Calculated properties

crystal, symmetry, case, theory, result
TiMg₂O₄, Ima2, -, DFT (r2SCAN), net spin moment 0.00 μB/atom
AgCoHf₄, F4̄3m, -, DFT (PBEsol), E_form -0.19 eV per atom
ZnMgTeSe, R3m, (112̄0) face, DFT (r2SCAN), "r2SCAN E_ads(H₂, molecular) -0.12 eV"
AlY₂Ge, Amm2, -, DFT (r2SCAN), bulk modulus B 77 GPa